Relaxed structures from a DFT study of Mo substituting for Ru at the coincidence interface of RuAl(110) with Si-terminated 3C-SiC(111)

They can include metastable forms and reference structures, such as a clean host or a free molecule. Learned potentials proposed many of the starting structures, and made any amorphous part.

A periodic cell (Al78C80MoRu77Si80), relaxed in r2SCAN with the first 66 atoms held:
316
Lattice="-8.9482 8.4365 0 -5.9655 -12.6547 0 -0.5415 -0.1772 22.9711" pbc="T T T"
Si -8.289 -10.577 20.204
Si -5.266 -9.76 20.234
Si -10.53 -8.459 20.198
Si -4.512 -6.818 20.2
Si -12.781 -6.377 20.186
Si -9.772 -5.571 20.23
Si -6.78 -4.674 20.187
Si -14.988 -4.277 20.176
Si -3.815 -3.89 20.176
Si -11.979 -3.455 20.225
Si -9.026 -2.583 20.207
Si -6.049 -1.75 20.206
Si -3.044 -0.958 20.249
Si -11.249 -0.465 20.199
Si -8.294 0.38 20.213
Si -5.274 1.254 20.211
Si -10.504 2.497 20.154
Si -7.533 3.328 20.23
Si -9.776 5.386 20.202
Si -7.515 -7.658 20.253
C -7.003 -9.369 20.807
C -9.242 -7.257 20.842
C -3.278 -5.556 20.793
C -11.516 -5.171 20.834
C -8.513 -4.281 20.769
C -5.529 -3.414 20.829
C -2.553 -2.675 20.818
C -10.742 -2.168 20.755
C -12.961 -0.067 20.777
C -10.011 0.809 20.804
C -7.011 1.589 20.839
C -9.258 3.713 20.79
C -6.299 4.602 20.774
C -8.579 6.693 20.828
C -6.235 -6.356 20.936
C -13.73 -3.068 20.883
C -7.768 -1.312 20.882
C -4.812 -0.457 20.858
C -1.851 0.372 20.894
C -4.04 2.533 20.858
Ru -6.372 -0.106 22.499
Ru -6.388 -4.475 22.636
Ru -15.377 -4.432 22.608
Ru -3.488 -0.151 22.619
Ru -9.481 -8.559 22.699
Ru -6.478 -8.618 22.744
Ru -3.326 -4.41 22.695
Ru -9.369 -4.341 22.678
Ru -9.439 -0.077 22.74
Al -11.008 1.851 22.734
Al -10.937 -6.439 22.801
Ru -12.351 -4.352 22.76
Al -4.968 -2.362 22.795
Al -2.024 -2.256 22.817
Al -10.909 -2.214 22.808
Al -7.884 -2.237 22.832
Al -7.847 1.945 22.787
Ru -6.439 4.141 22.818
Al -7.944 6.161 22.79
Al -7.885 -10.7 22.891
Al -7.975 -6.51 22.857
Al -4.991 -6.472 22.894
Al -13.923 -2.303 22.874
Ru -12.575 -0.149 22.872
Al -4.851 2.02 22.853
Ru -9.382 3.953 22.886
Al -7.371 -4.181 1.83
Al -4.395 -4.201 1.837
Ru -5.883 -2.082 1.836
Al -4.423 0.023 1.85
Ru -8.904 2.183 1.817
Ru -8.888 6.325 1.83
Ru -5.908 -10.54 1.908
Al -10.323 -8.407 1.903
Al -7.418 -8.405 1.861
Ru -11.862 -6.299 1.894
Ru -8.899 -6.266 1.888
Ru -5.922 -6.299 1.932
Al -13.364 -4.198 1.897
Al -10.406 -4.166 1.91
Ru -11.875 -2.053 1.887
Ru -8.871 -2.083 1.857
Ru -2.94 -2.061 1.859
Al -10.335 0.023 1.904
Al -7.378 0.031 1.857
Al -1.404 0.005 1.886
Ru -11.871 2.107 1.903
Ru -5.881 2.13 1.851
Ru -2.898 2.101 1.902
Al -4.482 -8.416 1.985
Al -10.46 4.257 1.95
Al -7.353 4.251 1.984
Al -7.379 -10.534 4.026
Ru -8.868 -8.416 3.987
Ru -5.935 -8.412 4.024
Al -10.371 -6.297 4.001
Al -7.411 -6.291 4.022
Al -4.417 -6.305 4.039
Ru -14.856 -4.203 3.99
Ru -11.887 -4.19 3.994
Ru -8.879 -4.179 3.968
Ru -5.898 -4.184 3.966
Ru -2.956 -4.194 4.002
Al -13.371 -2.077 4.028
Al -10.386 -2.072 3.988
Al -7.389 -2.074 3.982
Al -4.404 -2.077 4.004
Al -1.447 -2.088 3.978
Ru -11.871 0.038 4.014
Ru -8.882 0.04 3.973
Ru -5.904 0.023 3.956
Ru -2.92 0.019 3.986
Al -10.377 2.14 4.01
Al -7.421 2.14 3.968
Al -4.41 2.13 3.992
Ru -8.911 4.243 3.991
Ru -5.886 4.239 3.991
Al -7.413 6.344 3.987
Al -10.376 -4.181 6.049
Al -10.374 -8.412 6.069
Al -7.402 -8.411 6.124
Al -4.426 -8.396 6.117
Ru -11.882 -6.289 6.078
Ru -8.888 -6.298 6.121
Ru -5.917 -6.301 6.149
Al -13.396 -4.181 6.095
Al -7.407 -4.187 6.065
Al -4.415 -4.192 6.117
Ru -11.878 -2.06 6.131
Ru -8.908 -2.072 6.087
Ru -5.901 -2.095 6.099
Al -10.383 0.042 6.101
Al -7.4 0.022 6.073
Al -4.411 0.012 6.069
Al -1.435 0.031 6.115
Ru -8.899 2.144 6.133
Ru -5.932 2.128 6.066
Ru -2.92 2.119 6.097
Al -10.398 4.237 6.104
Al -7.418 4.251 6.051
Ru -8.933 6.351 6.098
Ru -5.908 -10.511 6.158
Ru -2.905 -2.088 6.153
Ru -11.872 2.152 6.151
Ru -11.861 -4.179 8.142
Al -7.423 -2.088 8.131
Al -4.447 2.127 8.086
Ru -5.941 4.254 8.124
Al -7.459 6.378 8.115
Al -7.43 -10.525 8.237
Ru -8.913 -8.419 8.185
Al -10.389 -6.301 8.192
Ru -8.921 -4.198 8.156
Ru -5.948 -4.237 8.201
Al -4.403 -2.128 8.235
Al -10.404 -2.044 8.219
Ru -5.882 -0.001 8.155
Ru -2.951 -0.012 8.238
Ru -11.886 0.104 8.243
Ru -8.888 0.05 8.198
Al -7.372 2.118 8.229
Ru -8.885 4.25 8.209
Ru -5.912 -8.366 8.259
Al -7.443 -6.318 8.286
Al -4.428 -6.281 8.298
Ru -14.88 -4.193 8.252
Ru -2.907 -4.184 8.273
Al -1.422 -2.078 8.336
Al -13.334 -2.039 8.261
Al -10.367 2.154 8.315
Al -10.495 -8.309 10.122
Al -7.46 -8.477 10.195
Ru -12.103 -6.275 10.195
Al -10.384 -4.157 10.214
Al -7.54 -4.203 10.193
Al -4.512 -4.19 10.16
Al -13.242 -3.977 10.166
Al -7.294 0.035 10.192
Al -10.398 0.101 10.232
Al -7.359 4.137 10.169
Al -10.242 4.224 10.228
Al -4.425 -8.408 10.284
Ru -8.872 -2.065 10.279
Ru -5.999 -2.12 10.261
Al -4.45 -0.156 10.28
Al -1.531 0.097 10.261
Ru -5.687 2.086 10.323
Ru -5.895 -10.489 10.355
Ru -9.033 -6.301 10.424
Ru -3.052 2.145 10.359
Ru -11.785 -2.008 10.455
Ru -8.778 2.059 10.538
Ru -11.962 2.243 10.66
Ru -6.079 -6.282 10.822
Ru -2.887 -2.253 10.82
Mo -8.665 6.565 10.783
Si -10.388 2.394 12.539
Si -8.285 -10.544 12.609
Si -5.354 -9.763 12.586
Si -4.499 -6.829 12.61
Si -12.664 -6.382 12.571
Si -9.744 -5.492 12.599
Si -15.001 -4.205 12.637
Si -3.844 -3.783 12.646
Si -11.985 -3.3 12.624
Si -9.032 -2.535 12.624
Si -6.064 -1.659 12.58
Si -11.308 -0.589 12.642
Si -5.341 1.317 12.631
Si -7.598 3.245 12.616
Si -10.549 -8.532 12.675
Si -7.574 -7.584 12.658
Si -6.78 -4.626 12.679
Si -3.105 -0.789 12.707
Si -8.326 0.479 12.661
Si -9.797 5.381 12.675
C -3.269 -5.51 13.131
C -6.274 -6.351 13.204
C -11.489 -5.053 13.236
C -2.573 -2.537 13.218
C -8.52 6.697 13.157
C -7.062 -9.279 13.291
C -9.31 -7.213 13.268
C -8.512 -4.234 13.296
C -5.546 -3.372 13.291
C -13.747 -2.99 13.3
C -7.785 -1.25 13.274
C -4.828 -0.398 13.293
C -13.032 -0.076 13.277
C -1.813 0.418 13.297
C -10.071 0.734 13.316
C -9.3 3.73 13.321
C -6.32 4.565 13.255
C -10.723 -2.173 13.412
C -7.047 1.646 13.386
C -4.046 2.49 13.359
Si -3.29 -5.542 15.106
Si -11.505 -5.085 15.137
Si -8.531 6.698 15.12
Si -7.052 -9.3 15.176
Si -9.287 -7.21 15.177
Si -6.279 -6.371 15.155
Si -8.526 -4.243 15.177
Si -5.551 -3.395 15.17
Si -13.755 -2.988 15.173
Si -2.586 -2.554 15.164
Si -10.752 -2.157 15.236
Si -7.788 -1.279 15.17
Si -4.818 -0.424 15.179
Si -13.016 -0.06 15.163
Si -1.822 0.405 15.183
Si -10.036 0.773 15.183
Si -7.042 1.652 15.222
Si -4.051 2.498 15.219
Si -9.289 3.741 15.18
Si -6.302 4.585 15.151
C -5.028 -5.109 15.736
C -6.541 -10.997 15.8
C -8.771 -8.887 15.829
C -5.792 -8.055 15.795
C -11.025 -6.786 15.772
C -8.016 -5.952 15.774
C -13.26 -4.696 15.759
C -10.256 -3.857 15.832
C -7.275 -2.983 15.798
C -4.303 -2.131 15.786
C -12.506 -1.74 15.814
C -1.319 -1.312 15.76
C -9.509 -0.892 15.836
C -6.537 -0.038 15.836
C -3.549 0.8 15.83
C -11.773 1.217 15.77
C -8.793 2.054 15.81
C -5.791 2.916 15.826
C -11.033 4.179 15.753
C -8.039 5.013 15.77
Si -6.54 -10.999 17.687
Si -8.773 -8.886 17.713
Si -5.786 -8.065 17.699
Si -11.024 -6.794 17.673
Si -8.02 -5.959 17.686
Si -5.037 -5.118 17.652
Si -13.256 -4.692 17.663
Si -10.263 -3.853 17.711
Si -7.28 -2.991 17.685
Si -4.304 -2.15 17.686
Si -12.5 -1.739 17.697
Si -1.323 -1.323 17.678
Si -9.514 -0.887 17.7
Si -6.538 -0.035 17.711
Si -3.553 0.801 17.71
Si -11.764 1.21 17.666
Si -8.778 2.054 17.687
Si -5.791 2.921 17.698
Si -11.028 4.168 17.661
Si -8.037 5.004 17.674
C -8.272 -10.593 18.324
C -5.281 -9.768 18.322
C -10.511 -8.472 18.304
C -7.505 -7.632 18.341
C -4.545 -6.797 18.301
C -12.769 -6.379 18.291
C -9.762 -5.552 18.321
C -6.766 -4.696 18.286
C -15 -4.266 18.291
C -3.81 -3.849 18.277
C -12.012 -3.444 18.314
C -9.001 -2.582 18.319
C -6.031 -1.732 18.323
C -3.057 -0.901 18.338
C -11.25 -0.472 18.293
C -8.27 0.369 18.327
C -5.28 1.23 18.33
C -10.519 2.474 18.273
C -7.528 3.31 18.313
C -9.773 5.421 18.288

A periodic cell (Al78C80MoRu77Si80), relaxed in r2SCAN with the first 66 atoms held:
316
Lattice="-8.9482 8.4365 0 -5.9655 -12.6547 0 -0.5415 -0.1772 22.9711" pbc="T T T"
Si -8.289 -10.577 20.204
Si -5.266 -9.76 20.234
Si -10.53 -8.459 20.198
Si -4.512 -6.818 20.2
Si -12.781 -6.377 20.186
Si -9.772 -5.571 20.23
Si -6.78 -4.674 20.187
Si -14.988 -4.277 20.176
Si -3.815 -3.89 20.176
Si -11.979 -3.455 20.225
Si -9.026 -2.583 20.207
Si -6.049 -1.75 20.206
Si -3.044 -0.958 20.249
Si -11.249 -0.465 20.199
Si -8.294 0.38 20.213
Si -5.274 1.254 20.211
Si -10.504 2.497 20.154
Si -7.533 3.328 20.23
Si -9.776 5.386 20.202
Si -7.515 -7.658 20.253
C -7.003 -9.369 20.807
C -9.242 -7.257 20.842
C -3.278 -5.556 20.793
C -11.516 -5.171 20.834
C -8.513 -4.281 20.769
C -5.529 -3.414 20.829
C -2.553 -2.675 20.818
C -10.742 -2.168 20.755
C -12.961 -0.067 20.777
C -10.011 0.809 20.804
C -7.011 1.589 20.839
C -9.258 3.713 20.79
C -6.299 4.602 20.774
C -8.579 6.693 20.828
C -6.235 -6.356 20.936
C -13.73 -3.068 20.883
C -7.768 -1.312 20.882
C -4.812 -0.457 20.858
C -1.851 0.372 20.894
C -4.04 2.533 20.858
Ru -6.372 -0.106 22.499
Ru -6.388 -4.475 22.636
Ru -15.377 -4.432 22.608
Ru -3.488 -0.151 22.619
Ru -9.481 -8.559 22.699
Ru -6.478 -8.618 22.744
Ru -3.326 -4.41 22.695
Ru -9.369 -4.341 22.678
Ru -9.439 -0.077 22.74
Al -11.008 1.851 22.734
Al -10.937 -6.439 22.801
Ru -12.351 -4.352 22.76
Al -4.968 -2.362 22.795
Al -2.024 -2.256 22.817
Al -10.909 -2.214 22.808
Al -7.884 -2.237 22.832
Al -7.847 1.945 22.787
Ru -6.439 4.141 22.818
Al -7.944 6.161 22.79
Al -7.885 -10.7 22.891
Al -7.975 -6.51 22.857
Al -4.991 -6.472 22.894
Al -13.923 -2.303 22.874
Ru -12.575 -0.149 22.872
Al -4.851 2.02 22.853
Ru -9.382 3.953 22.886
Al -7.37 -4.178 1.829
Al -4.389 -4.199 1.836
Ru -5.88 -2.08 1.834
Ru -5.879 2.134 1.847
Ru -8.902 2.188 1.815
Ru -8.885 6.327 1.834
Ru -5.903 -10.539 1.903
Al -10.321 -8.404 1.905
Al -7.415 -8.404 1.863
Ru -11.859 -6.296 1.895
Ru -8.898 -6.263 1.889
Ru -5.918 -6.296 1.929
Al -13.36 -4.197 1.897
Al -10.401 -4.164 1.907
Ru -11.869 -2.05 1.883
Ru -8.868 -2.079 1.858
Ru -2.933 -2.059 1.863
Al -10.329 0.026 1.904
Al -7.375 0.033 1.859
Al -4.422 0.025 1.851
Al -1.398 0.006 1.887
Ru -11.866 2.11 1.902
Ru -2.895 2.102 1.898
Al -4.478 -8.412 1.986
Al -10.455 4.262 1.953
Al -7.349 4.256 1.988
Al -7.37 -10.531 4.009
Ru -8.866 -8.413 3.989
Ru -5.925 -8.41 4.022
Al -10.372 -6.294 4.007
Al -7.402 -6.288 4.012
Al -4.405 -6.299 4.034
Ru -14.844 -4.199 3.99
Ru -11.876 -4.188 3.991
Ru -8.878 -4.173 3.965
Ru -5.89 -4.179 3.957
Ru -2.944 -4.184 4.005
Al -13.346 -2.072 4.011
Al -10.382 -2.067 3.993
Al -7.384 -2.069 3.982
Al -4.401 -2.071 4.003
Al -1.428 -2.081 4.001
Ru -11.858 0.045 4.015
Ru -8.877 0.045 3.977
Ru -5.899 0.029 3.959
Ru -2.913 0.02 3.987
Al -10.368 2.148 4.011
Al -7.423 2.146 3.957
Al -4.409 2.134 3.982
Ru -5.882 4.247 3.998
Ru -8.903 4.252 3.999
Al -7.407 6.349 3.994
Al -7.391 -4.175 6.049
Ru -5.944 2.141 6.042
Ru -5.871 -10.508 6.116
Al -10.364 -8.398 6.081
Al -7.396 -8.405 6.117
Al -4.404 -8.383 6.111
Ru -11.885 -6.288 6.101
Ru -8.874 -6.293 6.106
Ru -5.905 -6.294 6.135
Al -13.37 -4.183 6.097
Al -10.379 -4.178 6.053
Al -4.409 -4.182 6.111
Ru -11.869 -2.054 6.14
Ru -8.902 -2.063 6.088
Ru -5.892 -2.081 6.098
Al -7.391 0.031 6.083
Al -4.402 0.022 6.072
Al -1.423 0.025 6.107
Al -10.375 0.052 6.107
Ru -2.906 2.123 6.072
Ru -11.855 2.168 6.148
Ru -8.889 2.16 6.139
Al -10.378 4.26 6.118
Al -7.406 4.261 6.072
Ru -8.891 6.358 6.14
Ru -2.903 -2.07 6.159
Al -4.484 2.151 7.989
Al -7.337 -10.504 8.113
Ru -8.9 -4.173 8.126
Al -7.409 -2.064 8.128
Ru -8.893 -8.456 8.229
Ru -5.893 -8.353 8.237
Al -10.369 -6.28 8.153
Al -7.428 -6.305 8.249
Ru -14.86 -4.206 8.227
Ru -11.859 -4.153 8.164
Ru -5.937 -4.225 8.188
Al -4.394 -2.118 8.232
Al -10.392 -2.021 8.236
Ru -5.854 0.018 8.172
Ru -11.879 0.11 8.248
Ru -8.877 0.074 8.202
Al -7.353 2.143 8.24
Ru -8.857 4.274 8.24
Ru -5.928 4.268 8.168
Al -4.414 -6.271 8.283
Ru -2.898 -4.176 8.272
Al -1.423 -2.081 8.324
Al -13.349 -2.04 8.279
Ru -2.928 0.057 8.307
Al -10.352 2.166 8.317
Al -7.401 6.394 8.267
Al -10.478 -8.244 10.147
Al -7.396 -8.368 10.192
Al -7.532 -4.192 10.176
Al -4.506 -4.197 10.15
Al -13.318 -4.065 10.182
Al -10.322 -4.059 10.187
Al -7.283 0.043 10.185
Al -10.396 0.095 10.233
Mo -3.07 2.118 10.231
Al -10.246 4.213 10.227
Al -7.344 4.282 10.219
Al -4.438 -8.414 10.275
Ru -11.866 -6.203 10.342
Ru -6.003 -2.139 10.265
Ru -8.849 -2.032 10.293
Al -4.48 -0.245 10.32
Al -1.412 -0.042 10.267
Ru -5.546 2.102 10.34
Ru -6.007 -10.506 10.353
Ru -9.027 -6.25 10.358
Ru -11.842 -2.034 10.448
Ru -8.734 2.086 10.528
Ru -11.948 2.235 10.649
Ru -6.051 -6.248 10.81
Ru -8.813 6.48 10.759
Ru -2.897 -2.312 10.865
Si -10.399 2.4 12.534
Si -8.301 -10.548 12.618
Si -5.371 -9.786 12.579
Si -4.512 -6.833 12.611
Si -12.734 -6.403 12.563
Si -9.746 -5.526 12.571
Si -15.011 -4.203 12.633
Si -12.001 -3.306 12.612
Si -9.04 -2.544 12.623
Si -6.073 -1.667 12.585
Si -11.321 -0.593 12.63
Si -7.618 3.239 12.617
Si -10.562 -8.54 12.688
Si -7.596 -7.593 12.664
Si -6.786 -4.631 12.676
Si -3.854 -3.791 12.654
Si -3.116 -0.788 12.721
Si -8.326 0.471 12.652
Si -5.333 1.319 12.653
Si -9.804 5.422 12.674
C -3.28 -5.518 13.133
C -6.289 -6.358 13.203
C -11.508 -5.073 13.187
C -2.583 -2.534 13.22
C -8.522 6.709 13.178
C -7.069 -9.284 13.3
C -9.321 -7.224 13.293
C -8.524 -4.248 13.283
C -5.553 -3.377 13.296
C -13.752 -3 13.308
C -7.793 -1.258 13.275
C -4.84 -0.403 13.301
C -13.046 -0.085 13.266
C -1.82 0.408 13.304
C -10.075 0.734 13.302
C -9.319 3.748 13.306
C -6.344 4.557 13.253
C -10.734 -2.18 13.401
C -7.052 1.642 13.382
C -4.055 2.49 13.39
Si -3.298 -5.547 15.107
Si -11.518 -5.101 15.12
Si -8.538 6.697 15.138
Si -7.059 -9.304 15.18
Si -9.295 -7.218 15.184
Si -6.288 -6.375 15.156
Si -8.534 -4.253 15.166
Si -5.559 -3.399 15.172
Si -13.76 -2.996 15.176
Si -2.595 -2.557 15.168
Si -10.762 -2.163 15.227
Si -7.796 -1.285 15.169
Si -4.826 -0.428 15.186
Si -13.026 -0.065 15.157
Si -1.827 0.398 15.188
Si -10.043 0.769 15.173
Si -7.049 1.649 15.22
Si -4.059 2.497 15.235
Si -9.302 3.744 15.172
Si -6.317 4.58 15.153
C -5.036 -5.113 15.737
C -6.546 -11.002 15.803
C -8.776 -8.891 15.842
C -5.797 -8.058 15.797
C -11.036 -6.793 15.771
C -8.023 -5.956 15.778
C -13.262 -4.702 15.763
C -10.268 -3.867 15.816
C -7.285 -2.989 15.795
C -4.311 -2.135 15.789
C -12.512 -1.744 15.812
C -1.327 -1.317 15.768
C -9.518 -0.896 15.83
C -6.546 -0.041 15.836
C -3.555 0.795 15.836
C -11.779 1.211 15.764
C -8.802 2.054 15.801
C -5.803 2.913 15.831
C -11.042 4.176 15.753
C -8.05 5.009 15.774
Si -6.544 -11.002 17.688
Si -8.776 -8.888 17.718
Si -5.789 -8.067 17.699
Si -11.03 -6.797 17.673
Si -8.024 -5.961 17.687
Si -5.042 -5.121 17.653
Si -13.258 -4.695 17.666
Si -10.269 -3.859 17.703
Si -7.286 -2.995 17.683
Si -4.309 -2.153 17.688
Si -12.504 -1.741 17.695
Si -1.328 -1.326 17.684
Si -9.52 -0.89 17.696
Si -6.543 -0.037 17.711
Si -3.557 0.798 17.714
Si -11.768 1.206 17.663
Si -8.784 2.052 17.683
Si -5.798 2.92 17.701
Si -11.033 4.165 17.661
Si -8.043 5.001 17.677
C -8.275 -10.596 18.327
C -5.284 -9.77 18.322
C -10.515 -8.474 18.305
C -7.508 -7.634 18.343
C -4.547 -6.8 18.302
C -12.774 -6.382 18.293
C -9.767 -5.554 18.319
C -6.769 -4.698 18.288
C -15.003 -4.269 18.292
C -3.814 -3.851 18.278
C -12.015 -3.445 18.312
C -9.007 -2.585 18.314
C -6.036 -1.734 18.322
C -3.061 -0.903 18.34
C -11.254 -0.474 18.292
C -8.276 0.367 18.324
C -5.285 1.228 18.33
C -10.523 2.471 18.271
C -7.534 3.307 18.315
C -9.778 5.418 18.29
